First-principles data

Formula	Symmetry	Case	Method	Remark	Result
the reaction Cu(dmap)2* → Cu(CH3N(CH3)CH2CH(CH2)O)(dmap)* + H* on Al-terminated θ-CuAl2(001)	-	dmap: 1-dimethylamino-2-propoxide	RPBE//rev-vdW-DF2	a bond is so stretched that an adsorbate may be little more than its pieces	reaction barrier measured from the adsorbed reactant 1.78 eV
H-terminated Si(100)-(2×1) with one H per dimer atom	-	reaction Si-H* + SiH(NMe2)3 → Si-NMe2* + SiH2(NMe2)2 (ligand's swap with surface hydrogen), simulation box cross-sectional area: 1.18 nm2	r2SCAN+rVV10	-	zero-point correction to the barrier height measured from the adsorbed reactants 0.02 eV; ZPE contribution to the barrier height measured from the separated reactants 0.03 eV; zero-point energy correction to the adsorption energy before reaction 0.01 eV; reaction zero-point energy change ΔZPE (infinitely separated reactants to infinitely separated products) 0.01 eV
β-Si3N4(10-10) surface, modified from bare by replacing 2 N with 3 O (0.8 nm⁻²)	-	recoil ejection of Si from the surface, one trajectory following a 22.26 eV push of Si directly away from the surface along its normal, 3 Si-N and 1 Si-O bonds holding it, 2.20 Å beneath the uppermost atom, 1.32 nm² cell at 0 K	r2SCAN molecular dynamics	-	normal kinetic energy of the Si atom at 39.12 fs 4.63 eV; normal kinetic energy of the Si atom at 49.34 fs 3.10 eV; normal kinetic energy of the Si atom at 59.2 fs 2.21 eV; normal kinetic energy of the Si atom at 74.84 fs 1.57 eV; normal kinetic energy of the Si atom at 89.36 fs 1.28 eV; normal kinetic energy of the Si atom at 107.17 fs 1.05 eV
SiMe3Cl adsorbed on α-cristobalite SiO2(101) with 4.9 Cl per nm²	-	coverage 0.61 per nm², intact	r2SCAN+rVV10	-	minimum nonbonded Cl(ads)···Cl(surf) distance 3.50 Å
Sr-doped, O-deficient tetragonal Hf0.75Zr0.25O2 (P42/nmc) with Sr on 6.25% of cation sites and compensating vacancies on 3.12% of O sites	-	0 GPa, Hf23Zr7Sr2O62 quasirandom supercell, single configuration	HSE06 on r2SCAN+rVV10 geometries	not checked against measurements; the tetragonal cell is distorted, and is tetragonal only on average	computed energy band gap (counting any defect levels) 5.6 eV
4H-carborundum	-	Pt_Si defect, 4H polytype, charge -2, spin 1, on the hexagonal site of Si, about C3v symmetry, nucleus: C with 3 Si at 1.80 to 1.81 Å and 1 Pt at 2.13 Å, 2.13 Å from the atom with the most spin	r2SCAN on HSE06 geometries	the ground state is unsure	atomic spin population (Voronoi partitioning) 0.042 electrons
gallium(III) nitride	-	V_N–O_N center, charge +1, spin 1/2, about Cs symmetry, nucleus: O with 4 Ga at 1.97 to 2.10 Å, part of the defect, 2.1 Å from the atom with the most spin	hybrid DFT (HSE06)	-	PAW-sphere p spin population of the atom 0.042 electrons
sapphire (aluminium oxide)	-	Ir_Al defect, charge +2, spin 1, about C1 symmetry, nucleus: O with 3 Al at 1.88 to 2.04 Å and 1 Ir at 1.95 Å, 1.95 Å from the atom with the most spin	hybrid DFT (HSE06)	-	¹⁷O A_iso -4.05 MHz; uniaxial hyperfine constant b of the oxygen-17 nucleus (A∥ = a + 2b) -7.41 MHz; atomic spin population (Voronoi partitioning) 0.080 electrons; atomic s spin population ρ_s (PAW sphere) 0.001 electrons; PAW-sphere p spin population of the atom 0.061 electrons
bare β-Ga2O3(010)	-	reacted AlMe3 (split into C2H6Al (on Ga and O) and CH3 (on Ga)), coverage 0.73 per nm²	r2SCAN on r2SCAN+rVV10 geometries	the surface is metastable, as it has a lower form; other products may be lower	adsorption-induced vacuum level shift ΔE_vac (relative to the surface without adsorbate) -0.50 eV
clean (100) face of germanium with p(2×2)-ordered buckled dimers	-	band of the wag of CH2 bonded to C and N (mixed with the umbrella of CH3 bonded to C; 4 modes per cell) at the reacting site after the step Hf(NEtMe)4 → Hf(NEtMe)3* + NEtMe*, computational cell 1.3 nm² in area	DFT-PBEsol	another conformer than in r2SCAN+rVV10; the product may have lower forms	intensity-weighted harmonic frequency ΣI_iω_i/ΣI_i 1315 cm-1
wurtzite ZnO	P63mc	S on O's site next to a vacancy of Zn, charge +1, spin 1/2, about C1 symmetry, nucleus: O with 4 Zn at 1.93 to 2.01 Å, 3.7 Å from the atom with the most spin	DD-PBE0 on HSE06 geometries	-	¹⁷O A_iso -6.98 MHz; uniaxial hyperfine constant b of the oxygen-17 nucleus (A∥ = a + 2b) -3.61 MHz; nuclear quadrupole coupling constant of ¹⁷O -0.92 MHz; atomic spin population (Voronoi partitioning) 0.021 electrons
bare Si0.5Ge0.5(100), with buckled dimers (p(2×2))	-	surface Si atom (bonded to 3 Ge, and to C of the adsorbate; 0.4 Å below the adsorbate-free surface's top heavy atom) beside reacted InMe3 (split into CH3In (on Ge and Si), CH3 (on Ge) and CH3 (on Si)), coverage 0.82 per nm²	r2SCAN+rVV10	one random arrangement of the alloy; other products may be lower	shortest Si–Ge bond 2.39 Å; maximum bond distance r_max(Si–Ge) 2.46 Å; Si–C bond length to the adsorbate 1.88 Å
outward diffusion of O at the Si-terminated NbSi2(10-12) surface	-	the most weakly bound atom of an adsorbed layer of 9.8 O atoms/nm² (10 per cell), with the others left on the surface, from its most stable site 2.15 to 4.3 Å deep to that up to 2.15 Å deep	BEEF-vdW on rescaled rev-vdW-DF2 geometries	not checked against measurements; the layer reconstructs the surface, and other reconstructions may be lower; not the effective barrier, as the route passes a lower minimum that would trap the atom	transition-state energy relative to the initial state, excluding zero-point energy 0.81 eV
amorphous mixed oxide of indium, gallium and zinc in the atomic proportions 1:4:1	-	O atom (bonded to 2 In and 1 Ga at 1.83 to 2.11 Å), defect-free, melt-quenched sample 6	LAK on r2SCAN geometries	such values missed their lab check; a learned potential made the glass	¹⁷O quadrupolar coupling constant C_Q 4.30 MHz
gaseous ZnCl(NMe2)	-	name: chloro(dimethylamido)zinc	binary-encounter-Bethe (BEB) theory on G0W0 levels//ωB97X-D3(BJ)	not checked against measurements	total electron ionization cross section at 70 eV 14.5 Å²; total electron ionization cross section at 100 eV 14.3 Å²; total electron ionization cross section at 200 eV 11.8 Å²; total electron ionization cross section at 500 eV 7.30 Å²; total electron ionization cross section at 1000 eV 4.57 Å²
bixbyite indium sesquioxide	-	Ga_In–C_O center, ground-state structure at each charge state q	DFT (r2SCAN)	not checked against measurements	defect relaxation volume in charge state +3 at E_F = E_VBM 17.8 Å³; ΔV_rel (q = +3, E_F = E_C) 34.0 Å³